At the r²SCAN level, Ba2GdNpO6 in Fm-3m, cubic shows a Np–O nearest-neighbor distance of 2.13 Å, a Gd–O nearest-neighbor distance of 2.26 Å and a Ba–O nearest-neighbor distance of 3.10 Å.
According to r²SCAN, CaNiGa in P4/nmm, tetragonal has a Ni–Ga nearest-neighbor distance of 2.41 Å and a Ca–Ni nearest-neighbor distance of 2.98 Å.
At the r²SCAN level, NiPdCuGa in I-4m2, tetragonal shows a Ni–Cu nearest-neighbor distance of 2.57 Å, a Ni–Ga nearest-neighbor distance of 2.57 Å and a Pd–Cu nearest-neighbor distance of 2.57 Å.
At the r2SCAN+rVV10 level, C15H12Br2N2O3 in Cc, monoclinic shows a C–Br nearest-neighbor distance of 1.89 Å.
According to r2SCAN+U+rVV10, Cs2MoBr2F4 in I4/mmm, tetragonal has a Mo–F nearest-neighbor distance of 1.94 Å, a Mo–Br nearest-neighbor distance of 2.59 Å and a Cs–F nearest-neighbor distance of 3.39 Å.
According to r2SCAN+rVV10, C8H5NO6 in C2/c, monoclinic has a H–O nearest-neighbor distance of 1.01 Å, a C–H nearest-neighbor distance of 1.08 Å, an O–N nearest-neighbor distance of 1.22 Å, a C–O nearest-neighbor distance of 1.23 Å and a nearest-neighbour spacing d(C–C) of 1.39 Å.
According to r2SCAN+rVV10, K2CuSbCl6 in P1 has a Cu–Cl nearest-neighbor distance of 2.25 Å, a Sb–Cl nearest-neighbor distance of 2.51 Å and a K–Cl nearest-neighbor distance of 3.00 Å.
At the r²SCAN level, Zr6Co5Rh in Cmmm, orthorhombic shows a Zr–Co nearest-neighbor distance of 2.76 Å and a Zr–Rh nearest-neighbor distance of 2.81 Å.
According to r²SCAN, CaMg2Cu3 in P63/mmc has a Mg–Cu nearest-neighbor distance of 2.60 Å and a Ca–Cu nearest-neighbor distance of 2.92 Å.
At the r²SCAN level, Pd7Cu2 in P-31m, trigonal shows a Pd–Cu nearest-neighbor distance of 2.67 Å and a nearest-neighbour spacing d(Pd–Pd) of 2.68 Å.
According to r²SCAN, Y5Pd4Ge6 in Immm has a nearest-neighbour spacing d(Ge–Ge) of 2.51 Å, a Pd–Ge nearest-neighbor distance of 2.54 Å and an Y–Ge nearest-neighbor distance of 2.87 Å.
At the r²SCAN level, CoNi12Ge3 in P4/mmm, tetragonal shows a Co–Ni nearest-neighbor distance of 2.47 Å, a nearest-neighbour spacing d(Ni–Ni) of 2.47 Å and a Ni–Ge nearest-neighbor distance of 2.49 Å.
According to r²SCAN, Ca2HfTiAs4 in P2/m, monoclinic has a Ti–As nearest-neighbor distance of 2.66 Å, a Hf–As nearest-neighbor distance of 2.71 Å and a Ca–As nearest-neighbor distance of 2.91 Å.
According to r²SCAN, Sr3Al2 in Cmmm, orthorhombic has a nearest-neighbour spacing d(Al–Al) of 2.66 Å and a Sr–Al nearest-neighbor distance of 3.42 Å.
According to r²SCAN, YPtAu2 in Cmcm, orthorhombic has a nearest-neighbour spacing d(Au–Au) of 2.74 Å, a Pt–Au nearest-neighbor distance of 2.74 Å and an Y–Pt nearest-neighbor distance of 2.90 Å.
At the r2SCAN+rVV10 level, NaCl-type cesium bromide shows a Cs–Br nearest-neighbor distance of 3.61 Å.